Calculated properties

r²SCAN+SOC predicts that CaC₂N₂Se₂ [C2/c] has a calculated bandgap energy of 3.3 eV. r²SCAN+SOC gives HgCu₂Bi intermetallic [Pmmn] (remark: doubtful: it includes the strain energy of another functional's geometry) a ΔEf of 0.2 eV atom⁻¹. DFT (LDA) gives RaSrPd₂O₆ (radium strontium palladium oxide) [P3m1] an electron effective mass of 3.24 m_0. DFT-r2SCAN gives HfPdCuGe2 [I-4m2] a ΔEf of -0.4 eV atom⁻¹. DD-PBE0 gives ordered Al₀.₄In₀.₂Ga₀.₄As [Cm] a calculated lowest direct band-gap energy E_dir of 1.232 eV. sX-LDA gives chalcopyrite CuInS2 [I-42d] a calculated bandgap energy of 1.3 eV. Measurements on CuInS2 (I-42d) find a band gap of 1.5 eV (chalcopyrite, 298 K). DFT-HSE06 gives CsAgAsCl₆ [C2] a mean atomic volume of 35 A^3/atom. DFT-PBEsol predicts that Mg₂BeSTe₂ [Imm2] has an electron effective mass of 0.29 m_0. PET-MAD-S 1.6+D3(BJ) (machine-learned potential) predicts that Bi₂OS₂ [P4/nmm] (+3% biaxial strain in the (001) plane) has a frequency of the lowest Γ-point optical mode (negative values denote imaginary frequencies) of -64.11 cm⁻¹. GW (G₀W₀@r²SCAN) gives BePbS₂ (beryllium lead sulfide) [C2/m] a calculated bandgap energy of 0.7 eV. r²SCAN+rVV10 predicts that Nb2Pt [I4/mcm] has a mean density of states in a window of roughly ±0.2 eV centred on EF of 0.854 states/eV per atom. PBEsol+D3(BJ) gives SrZn₂P₂ (strontium zinc phosphide) [P-3m1] (at 6 GPa) a reciprocal of the direction-averaged inverse hole effective mass of 0.215 m_0. DFT-r2SCAN gives ScZnGa5 [P4/mmm] a ΔEf of -0.2 eV atom⁻¹. HSE06+BSE predicts that ZnCd2C3N6 [C2/m] (at 16 GPa) has a binding energy of the lowest zero-momentum exciton of 0.433 eV and a n at 589 nm including e–h interaction of 2.168. DFT-PBEsol predicts that Ca₃AlO (calcium aluminum oxide) [Pm-3m] has a compression modulus of 54 GPa. DFT-r2SCAN predicts that α-Mg₂C₃ (+2.25% shear strain between [001] and [010]) has an εs of 10. rVV10 predicts that SnBr₂ (tin bromide) [C2/m] (at 6 GPa) (remark: without LO-TO splitting) has a highest optical phonon frequency at Γ of 170 cm⁻¹. DFT (LDA) gives Cu₂CdSiO₄ [C2/m] (remark: doubtful) a reciprocal of the direction-averaged inverse hole effective mass of 1.819 m_0. MACE-MPA-0 (machine-learned potential) predicts that Sr₂Bi₂O₂S₃ [C2/m] has a compression modulus of 36 GPa. DFT-HSE06 gives TaVPt₂ intermetallic [Fmmm] a mean density of states in a window of roughly ±0.4 eV centred on EF of 0.386 states/eV per atom and a highest zone-center phonon frequency of the computed cell of 258.9 cm⁻¹. PET-OMat-S (machine-learned potential) predicts that CaPtSiGe₂ [I4mm] has a Voigt–Reuss–Hill shear modulus of 27.64 GPa, a Young's modulus (Voigt–Reuss–Hill average) of 75.17 GPa, a c11 of 118.7 GPa, a c12 of 69.19 GPa, a c13 of 76.19 GPa and a c33 of 124.7 GPa. revPBE0 predicts that Pb₄HgS₅ (lead mercury sulfide) [R-3m] has a frequency of the lowest Γ-point optical mode (negative values denote imaginary frequencies) of -47.93 cm⁻¹. SevenNet-l3i5 (machine-learned potential) gives V4GaGe [P4/mmm] (+2% biaxial strain in the (001) plane) a mean atomic volume of 14 A^3/atom. DFT-r2SCAN predicts that YLuV₂Se₈ (yttrium lutetium vanadium selenide) [I-4] (+1.5% biaxial strain in the (001) plane) has a lattice strain Δd/d0 of the (001) planes of -1.730 %.